a single Ti adatom at a close-packed step of Ag(100)
functional: r2SCAN+rVV10
remark: this method missed its lab check on barriers; the adatom is metastable, as it's lower once it enters or rearranges the surface
hopping activation energy on the upper side of the step, on the terrace: 0.532 eV
E_d for hopping along the lower side of the step edge: 0.311 eV
hopping barrier for interlayer transport down the step, measured from the upper-edge site: 0.861 eV
Ehrlich–Schwoebel barrier for hopping (step-descent saddle energy minus terrace saddle energy): 0.420 eV
push-out barrier for step descent, from the upper edge: 0.325 eV
Schwoebel barrier for exchange at the step edge (descent saddle less terrace saddle): -0.116 eV

single Zn adatom at a triangular-microfacet step edge (B step) on the (111) face of Pd
functional: PBEsol
remark: the same calculation in r2SCAN+rVV10 missed its lab check on barriers; the program warned about an electronic state
hopping activation energy on the upper side of the step, on the terrace: 0.125 eV
E_d for hopping along the lower side of the step edge: 0.300 eV
hopping barrier for interlayer transport down the step, measured from the upper-edge site: 0.471 eV
Ehrlich–Schwoebel barrier for hopping (step-descent saddle energy minus terrace saddle energy): 0.366 eV
push-out barrier for step descent, from the upper edge: 0.333 eV
Schwoebel barrier for exchange at the step edge (descent saddle less terrace saddle): 0.228 eV

Mg monomer at a close-packed step on Ir(100)
functional: PBEsol
remark: the same calculation in r2SCAN+rVV10 missed its lab check on barriers
hopping activation energy on the upper side of the step, on the terrace: 0.625 eV
E_d for hopping along the lower side of the step edge: 0.415 eV
hopping barrier for interlayer transport down the step, measured from the upper-edge site: 0.986 eV
Ehrlich–Schwoebel barrier for hopping (step-descent saddle energy minus terrace saddle energy): 0.418 eV

Nb monomer at a close-packed step on Ta(110)
functional: PBEsol
remark: the same calculation in r2SCAN+rVV10 missed its lab check on barriers
hopping activation energy on the upper side of the step, on the terrace: 0.403 eV
E_d for hopping along the lower side of the step edge: 0.474 eV
hopping barrier for interlayer transport down the step, measured from the upper-edge site: 1.986 eV
Ehrlich–Schwoebel barrier for hopping (step-descent saddle energy minus terrace saddle energy): 1.410 eV
push-out barrier for step descent, from the upper edge: 0.394 eV
Schwoebel barrier for exchange at the step edge (descent saddle less terrace saddle): -0.182 eV

isolated Ag adatom on Rh(111) at an A step (square microfacet)
functional: RPBE
remark: the same calculation in r2SCAN+rVV10 missed its lab check on barriers
hopping activation energy on the upper side of the step, on the terrace: 0.066 eV
E_d for hopping along the lower side of the step edge: 0.236 eV
hopping barrier for interlayer transport down the step, measured from the upper-edge site: 0.264 eV
Ehrlich–Schwoebel barrier for hopping (step-descent saddle energy minus terrace saddle energy): 0.213 eV

single Fe adatom at a close-packed step of fcc Co(100)
functional: RPBE
remark: the same calculation in r2SCAN+rVV10 missed its lab check on barriers
hopping activation energy on the upper side of the step, on the terrace: 0.595 eV
E_d for hopping along the lower side of the step edge: 0.292 eV
hopping barrier for interlayer transport down the step, measured from the upper-edge site: 1.002 eV
Ehrlich–Schwoebel barrier for hopping (step-descent saddle energy minus terrace saddle energy): 0.466 eV
push-out barrier for step descent, from the upper edge: 0.737 eV
Schwoebel barrier for exchange at the step edge (descent saddle less terrace saddle): 0.200 eV

Ti monomer at a close-packed step on W(110)
functional: r2SCAN+rVV10
remark: this method missed its lab check on barriers; the slab's magnetism may be an artefact
hopping activation energy on the upper side of the step, on the terrace: 0.515 eV
E_d for hopping along the lower side of the step edge: 0.589 eV
hopping barrier for interlayer transport down the step, measured from the upper-edge site: 1.499 eV
Ehrlich–Schwoebel barrier for hopping (step-descent saddle energy minus terrace saddle energy): 1.366 eV
push-out barrier for step descent, from the upper edge: 1.846 eV
Schwoebel barrier for exchange at the step edge (descent saddle less terrace saddle): 1.713 eV

Al monomer at a close-packed step on Nb(110)
functional: PBEsol
remark: the same calculation in r2SCAN+rVV10 missed its lab check on barriers
hopping activation energy on the upper side of the step, on the terrace: 0.262 eV
E_d for hopping along the lower side of the step edge: 0.401 eV
hopping barrier for interlayer transport down the step, measured from the upper-edge site: 0.918 eV
Ehrlich–Schwoebel barrier for hopping (step-descent saddle energy minus terrace saddle energy): 0.597 eV
push-out barrier for step descent, from the upper edge: 0.449 eV
Schwoebel barrier for exchange at the step edge (descent saddle less terrace saddle): 0.128 eV